Simulation summary

Task: estimate the hybrid DFT (HSE06) result for the (B$_{Si}$–Mg$_{Si}$) defect complex in 4H-SiC (on the quasi-cubic site of Si and the quasi-cubic site of Si, net spin 1 μB at charge -2 and 0 μB at charge -3, in a metastable form at charge -3) (remark: the pair isn't bound at some charges).
Answer: charge-state transition level (2-/3-) referenced to the VBM 2.13 eV and charge-state transition level (2-/3-) under the CBM 1.01 eV

Task: estimate the r2SCAN+rVV10 result for the band of the Si-O stretch of O bonded to Ga and Si (one mode per cell) at the reacting site before the step O-Si(SiCl3)Cl2* + H2O → O-Si(SiCl3)Cl(OH)* + HCl (earlier: Si2Cl6 binds at O-H and loses Cl as HCl; SiCl3 = trichlorosilyl) on amorphous InGaZnO4 with 6.9 OH per nm² (1.2 nm² cell) (remark: not checked against measurements; one small patch, and a learned potential made the glass).
Answer: I$_{IR}$ per cell (E ⊥ surface) 36 km/mol

Q: What does DFT (r2SCAN) give for H_O in a-InGaO (In:Ga = 1:5) (remark: a learned potential made the glass; not checked against measurements)?
A: The site-to-site variation (standard deviation) of the reaction energy per H, vacancy (q = +2) filled from H$_{2}$ gas to give the filled vacancy (q = +1), Fermi level at CBM is 0.65 eV.

Q: What does DFT (r2SCAN) give for the (N$_{O}$–Si$_{Hf}$) defect complex in zircon-type HfSiO$_{4}$ (charge 0, Cs symmetry, local vibrational mode: the highest of 3, mainly a stretch of Si-N, in a phonon gap) (remark: its lab check passed, but had no case like this; may depend on the cell's size and k-points)?
A: The isotopic shift in harmonic frequency on replacing the defect's ¹⁴N with ¹⁵N is -16.2 cm-1 and the ²⁸Si→³⁰Si isotope shift of the harmonic frequency for one Si atom 1.77 Å from the defect's N is -4.1 cm-1.

Task: estimate the RPBE on r2SCAN+rVV10 geometries result for single Nb atom on free-standing monolayer 1H-WSe$_{2}$ with one Se of the top layer substituted by O (remark: not checked against measurements; the highest hop lies on one face, not in the crossing; assumes that the spin changes freely; at its deepest site the atom has taken the place of one W, which it pushed off; a lower state that displaces an atom of the sheet isn't counted).
Answer: through-sheet diffusion barrier from the deepest site 1.57 eV

Task: estimate the DFT (PBEsol) result for HfN (Fm-3m) (in tension along [110], other stresses relaxed).
Answer: true stress at 15% elongation 40.3 GPa and true stress at 17.5% elongation 43.7 GPa

Q: What does r2SCAN on r2SCAN+rVV10 geometries give for a C atom (bonded to 2 H, N and C; C-N 1.46 Å, C-C 1.53 Å; one of 2 alike) of intact adsorbed Zr(NEtMe)4 on adsorbate-free Si(100) with buckled Si-Si dimers in a p(2×2) arrangement (coverage 0.42 per nm²) (remark: partly dissociated, with a bond stretched by over 18%)?
A: The Bader effective charge of carbon in the ground state is 0.35 e, the QTAIM charge of C in the presence of the core hole, including the hole's charge is -0.75 e, the Bader electron gain ΔN of the adsorbate in response to core ionization (overestimates the transferred charge) is 0.25 and the initial-state C 1s CLS range over like atoms (max − min) is 0.15 eV.

Task: estimate the DFT (r2SCAN) result for an O atom (bonded to 1 In and 3 Ga; 3.25 Å from the defect) at an O vacancy with one H 3.5 Å away (charge -1; as H on metal; the missing O was bonded to 1 In and 2 Ga; the metals nearest to the vacant site are In at 1.5 Å, Ga at 1.7 Å, In at 2.6 Å, Ga at 2.9 Å and Ga at 3.2 Å) in amorphous In-Ga-Zn-O (In:Ga:Zn = 1:2:1) (remark: such values missed their lab check; a learned potential made the glass; metals trap two of the electrons, and in HSE06 such forms are almost never as stable as charge +1).
Answer: C_Q(¹⁷O) 2.94 MHz and EFG asymmetry parameter η 0.77

Q: What does TASK on r2SCAN+rVV10 geometries give for a shorted capacitor of polar (Pca21) Hf0.5Zr0.5O2 (001) between Ti-ended TiN(111) electrodes (8 cation planes thick, ordered alloy, rock-salt TiN strained to fit the film, single domain, polarization counted from cubic fluorite, with Al in place of all the outermost cations and 1/2 O removed for each outermost cation at its top interface, at the top electrode) (remark: the same calculation in r2SCAN+rVV10 missed its lab check; an interface reacted; includes any change in the interface's bonding)?
A: The change in electron Schottky barrier height on polarization reversal (P away from minus toward the electrode) is 1.07 eV.

Task: estimate the rev-vdW-DF2//r2SCAN+rVV10 result for the reaction Zn(C2H5)2(g) → ZnC2H5* + C2H5* (dissociative adsorption; ZnC2H5 goes to the N atom and C2H5 to the In atom) at two bonded surface atoms (bare In and bare N) on bare InN(10-10) (1.61 nm² cell) (remark: not checked against measurements).
Answer: adsorption energy before reaction (negative if bound) -1.29 eV and reaction energy ΔE, separated reactants → product -2.37 eV

Task: estimate the r2SCAN on HSE06 geometries result for the (Ge$_{Si}$–S$_{O}$) defect complex in low quartz (SiO$_{2}$) (charge +1, spin 1/2, about C1 symmetry, nucleus: O with 2 Si at 1.58 to 1.63 Å, 3.0 Å from the atom with the most spin).
Answer: ¹⁷O C$_{Q}$ -5.04 MHz and net spin within the atom's Voronoi cell 0.038 electrons

Task: estimate the ωB97M-V/SMD//B3LYP-D4 result for aqueous Si-Ge scission with the HF/H$_{3}$O⁺ pair as the etchant (Si(GeH$_{3}$)$_{2}$(OH)-GeH$_{3}$ cluster for SiGe) (3 further explicit waters, etchant at 1 mol/L, its parts already together, an alternative to the lowest path found, associative path) (remark: this method missed its lab check; ωB97M-V's barriers for Ge and SiGe are far above those from measured etch rates).
Answer: Gibbs free energy barrier at 25 °C (largest rise from the reactants or any preceding minimum) 102.7 kJ mol⁻¹